DFT results

* Fe2Pt3 (space group Fdd2): BLYP magnetic moment 1.41 μB/atom
* TaMnNi3Rh3 (space group Amm2): PBEsol+SOC magnetic moment 0.54 μB/atom
* Fe3Ni2(100) (space group Pmna), 6.0 Å film: DFT (r2SCAN) magnetic moment 1.99 μB/atom
* Fe6CrMo2Mn3 (space group Immm): DFT (r2SCAN) (remark: doubtful) magnetic moment 1.45 μB/atom
* Fe6CoPd5 (space group Immm): DFT (PBEsol) magnetic moment 1.68 μB/atom
* Tl2MnSnTe4 (space group I-42m): HISS (remark: not the ground state) magnetic moment 0.62 μB/atom
* ZrSc2Ir6Co3 (space group C2/m): DFT (LDA) magnetic moment 0.16 μB/atom
* MnFe2Co2 (space group C2/m): DFT (PBEsol) (remark: doubtful) magnetic moment 0.93 μB/atom
* NiVO4(001) (space group C2/m), 6.0 Å film: r²SCAN+rVV10 magnetic moment 0.17 μB/atom
* MnPdTe2 (space group R3m), atomically thin sheet, 2 layers: DFT (r2SCAN) magnetic moment 0.96 μB/atom
* Ca5MnP4(010) (space group Cm), 4.0 Å film: DFT (PBEsol) (remark: not the ground state) magnetic moment 0.50 μB/atom
* Y2Zn2Al, (100)-cut slab, about 10 Å thick (on the ordered crystal's own axes), with Gd for the outermost Y: DFT (PBEsol) magnetic moment 1.02 μB/atom
* LaFeO3 (space group R-3c), (11-20) surface, 5.4 Å film: DFT (r2SCAN) magnetic moment 0.83 μB/atom
* Gd2CuPtAl8Ge4 (space group C2/m): HISS magnetic moment 0.89 μB/atom
* VMn2Zn(110) (space group P4/mmm), 4.1 Å film: EV93 (remark: doubtful) magnetic moment 0.94 μB/atom
* CrAsSe (space group P213), (001) surface, 6.0 Å film: DFT (r2SCAN) magnetic moment 1.00 μB/atom
* MnFe2Ni3 (space group C2/m), (100) surface, 3.7 Å film: DFT (r2SCAN) magnetic moment 2.11 μB/atom
* LaFeIrSi2 (space group I-4m2), (100) surface, 8.1 Å film: DFT (PBEsol) magnetic moment 0.18 μB/atom
* CeRh2Sn2(100) (space group P4/nmm), 4.4 Å film: DFT (r2SCAN) magnetic moment 0.10 μB/atom
* MnHfF6(10-10) (space group R-3), 6.7 Å film: DFT (PBEsol) magnetic moment 0.62 μB/atom
* EuHBr(100) (space group P4/nmm), 10.1 Å film: DFT (PBEsol) magnetic moment 2.33 μB/atom
* AgTl2VCl6, (10-10)-cut slab, about 12 Å thick (on the ordered crystal's own axes), with I for the outermost Cl: hybrid DFT (HSE06) magnetic moment 0.20 μB/atom
* BaLaFeO4(100) (space group I4mm), 3.8 Å film: DFT (PBEsol) magnetic moment 0.71 μB/atom
* EuSnF7 (space group P21): hybrid DFT (HSE06) magnetic moment 0.67 μB/atom
* Sr3Co2O4Cl2 (space group I4/mmm): DFT (LDA) magnetic moment 0.39 μB/atom
* CmPd3(111) (space group Pm-3m), 9.4 Å film: hybrid DFT (HSE06) (remark: not the ground state) magnetic moment 1.78 μB/atom
* KSr2RuO5(100) (space group Immm), 7.7 Å film: DFT (r2SCAN) (remark: not the ground state) magnetic moment 0.33 μB/atom
* Mn2GeO4, (010)-cut slab, about 14 Å thick, with Co for the outermost Mn: DFT (PBEsol) magnetic moment 1.19 μB/atom
* Co4Ni4Cu5Ru (space group Pm): hybrid DFT (HSE06) magnetic moment 0.81 μB/atom
* CoPt5(10-10) (space group P-62m), 12.3 Å film: DFT (r2SCAN) magnetic moment 0.75 μB/atom
* CeScSb(001) (space group I4/mmm), 8.1 Å film: DFT (r2SCAN) magnetic moment 0.95 μB/atom
* CoPtCu4(10-10) (space group P-3m1), 13.5 Å film: DFT (PBEsol) magnetic moment 0.26 μB/atom